* loss of I⁻ from SiHCl$_2$I on gas-phase electron attachment to leave neutral SiHCl$_2$: CCSD(T)//ωB97X-D3(BJ) (remark: not checked against measurements) thermodynamic threshold (T = 0 K) 0.17 eV
* α-cristobalite SiO$_2$(101) surface with 4.9 single silanol groups per nm², surface O atom (bonded to Si, and to Hf of the adsorbate; 0.3 Å below the adsorbate-free surface's top heavy atom) beside the adsorbed product of the step O-Hf(C5H5)2Cl* + H2O → O-Hf(C5H5)2(OH)* + HCl (earlier: HfCp2Cl2 binds at O-H and loses Cl as HCl), θ = 0.61 nm⁻²: HSE06 ΔSCF on r2SCAN+rVV10 geometries (remark: its lab check passed, but had no case like this; the product may have lower forms) BE(O 1s) relative to E$_{vac}$ of the surface prior to adsorption (single-line experimental calibration) 536.39 eV, ΔE$_B$(O 1s) relative to the substrate line -1.56 eV
* W/β-Si$_3$N$_4$(0001) (single adatom, clean surface), no reaction with the surface: HSE06+D3(BJ)//r2SCAN+rVV10 (remark: the same calculation in r2SCAN+rVV10 missed its lab check; the surface is metastable, as it has a lower form) energy released on adsorbing a free atom from vacuum (positive if exothermic) 6.85 eV
* overlayer of SiF on Si-terminated HfSi(210) (b < c < a setting), cell cross-section 1.07 nm^2: rev-vdW-DF2 (remark: not checked against measurements) E$_f$/adsorbate (mean) at 3.7 per nm², gas references HF, SiH$_4$ and H$_2$ -1.50 eV, E$_f$/adsorbate (mean) at 7.5 per nm², gas references HF, SiH$_4$ and H$_2$ -1.48 eV, E$_f$/adsorbate (mean) at 9.4 per nm², gas references HF, SiH$_4$ and H$_2$ -1.45 eV, E$_f$/adsorbate (mean) at 11.2 per nm², gas references HF, SiH$_4$ and H$_2$ -1.38 eV, E$_f$/adsorbate (mean) at 12.2 per nm², gas references HF, SiH$_4$ and H$_2$ -1.32 eV, E$_f$/adsorbate (mean) at 13.1 per nm², gas references HF, SiH$_4$ and H$_2$ -1.24 eV
* tetragonal Ru$_2$Al$_3$ in I4/mmm, #139, Ru lattice sites left vacant at random, concentration 30% on the ruthenium sublattice, 12.0 per 100 sites overall, frozen ions, orientationally averaged: LDA + Kubo-Greenwood on PBEsol geometries (remark: not checked against measurements) ρ$_0$ 160 micro-ohm cm, concentration-normalised residual resistivity of the defects 13 μΩ cm per % of sites
* single Ag adatom on monolayer WSe$_2$: r2SCAN+rVV10 in VASP (remark: this method missed its lab check on barriers) adatom migration barrier for hopping in the most favourable direction 0.062 eV
* oxygen vacancy in 3:1:1 amorphous In-Ga-Zn oxide (In:Ga:Zn cation ratio), realization no. 8 of the 168-atom cell: r2SCAN + transition-state theory (remark: a learned potential made the glass; not checked against measurements) log10 of the defect diffusion coefficient in cm²/s for charge state +2 at 100 °C -20.6, log10 of the defect diffusion coefficient in cm²/s for charge state +2 at 200 °C -16.7, log10 of the defect diffusion coefficient in cm²/s for charge state +2 at 300 °C -14.2, log10 of the defect diffusion coefficient in cm²/s for charge state +2 at 400 °C -12.5
* bare Mo(110) slab, reaction Hf(NMe2)4 → Hf(NMe2)3* + NMe2* (Hf(NMe2)4 = tetrakis(dimethylamido)hafnium) at a full inhibitor layer of butylphosphonic acid (bound by BuPO3H2 → PC4H10O3* + ½ H2; 5.9 per nm²), simulation cell cross-section 1.54 nm²: rev-vdW-DF2//r2SCAN+rVV10 (remark: not checked against measurements; a structure isn't fully relaxed; a surface atom is drawn up, over an unknown barrier; an inhibitor lifts off the surface, over an unknown barrier; includes a rearrangement of the surface; its electronic state is in doubt; the inhibitors move aside, over an unknown barrier; the top may be a constrained point on the way into the layer) E$_{TS}$ − E(separated reactants) 6.03 eV, shift of the transition-state energy by the inhibitor, inhibited less uninhibited surface, each at its best site 8.77 eV
* amorphous oxide with a metal composition of In:Ga:Zn = 10:1:1, O atom (bonded to 2 In and 1 Ga at 1.82 to 2.28 Å), defect-free quenched configuration #1: LAK on r2SCAN geometries (remark: such values missed their lab check; a learned potential made the glass) ¹⁷O NMR quadrupolar coupling parameter C_Q -4.39 MHz
* InGaZnO$_4$ (amorphous, low density, 5.53 g/cm³), 12 O atoms (those within 4 Å of the defect) at an O vacancy holding one H (charge +1; as H on metal; the missing O was bonded to 1 In, 1 Ga and 1 Zn; nearest metals Zn at 1.9 Å, In at 2.1 Å, Ga at 2.7 Å, Zn at 3.4 Å and Zn at 3.4 Å): DFT-r2SCAN (remark: not checked against measurements; a learned potential made the glass; includes a lasting rearrangement of the glass; without the cell's charged background, about 0.2 eV higher per unit of positive charge) site-averaged initial-state O 1s CLBE shift relative to the same sites without the defect 0.07 eV
* amorphous oxide with a metal composition of In:Ga:Zn = 1:2:1, O atom (bonded to 1 In, 1 Ga and 1 Zn; 3.54 Å from the defect) at an O vacancy holding one H (charge -1; as H on metal; the missing O was bonded to 2 In and 1 Ga; nearest metals Ga at 1.6 Å, In at 1.9 Å, In at 2.3 Å, In at 3.2 Å and Zn at 3.3 Å): DFT-r2SCAN (remark: such values missed their lab check; a learned potential made the glass; metals trap two of the electrons, and in HSE06 such forms are almost never as stable as charge +1) ¹⁷O NMR quadrupolar coupling parameter C_Q 4.88 MHz, η (EFG) 0.44
* BH$_3$* + F* -> BH$_2$* + HF* on Ir (111): rev-vdW-DF2 (remark: this method missed its lab check) activation energy relative to the separately adsorbed reactants 0.49 eV
* aqueous reaction SiH(OH)$_2$-NHSiH$_3$ + F⁻ (Si–N cleavage, SiN_x cluster model), explicit solvation by 3 further H2O, 1 mol dm⁻³ etchant, by an associative mechanism: r2SCAN-D4/SMD//B3LYP-D4 (remark: this method missed its lab check) ΔG$_{RC}$ relative to isolated reactants (T = 25 °C) 9.2 kJ/mol, Gibbs free energy of the first transition state (Si-F bond formation) relative to the separated reactants at 25 °C 30.3 kJ/mol, free-energy difference at 25 °C (first intermediate, an adduct, minus separated reactants) 24.2 kJ/mol, ΔG of TS2 vs. separated reactants (H transfer, 25 °C) 46.7 kJ/mol, second-intermediate free energy referenced to the free reactants (adduct, 25 °C) 40.8 kJ/mol, ΔG$_{PC}$ relative to isolated reactants (T = 25 °C) -9.6 kJ/mol
* gaseous RhOCl2⁺, triplet, cation of: dichlorooxorhodium: ωB97X-D3(BJ) (remark: a ground state's spin is unsure) Hirshfeld charge q(Rh) 0.78 e, Hirshfeld charge q(O) -0.05 e, charge on each chlorine atom by Hirshfeld partitioning 0.14 e, spin population (Hirshfeld) of the rhodium atom 0.93, spin population (Hirshfeld) of the oxygen atom 0.50, Hirshfeld ρ$_s$ per Cl atom 0.28
* amorphous In-Ga-Zn oxide (In:Ga:Zn = 1:4:1), O atom (bonded to 1 Ga and 2 Zn at 1.82 to 2.02 Å), defect-free, quenched sample 2: HSE06 on r2SCAN geometries (remark: such values missed their lab check; a learned potential made the glass) ¹⁷O NMR quadrupolar coupling parameter C_Q 4.53 MHz
* the reaction SiH2N(C(CH3)(NCH(CH3)2))(CH(CH3)2)* → SiHN(C(CH3)(NCH(CH3)2))(CH(CH3)2)* + H* on Co/Si-terminated CoSi2(110): rev-vdW-DF2 (remark: not checked against measurements) reaction energy with each species adsorbed separately 0.03 eV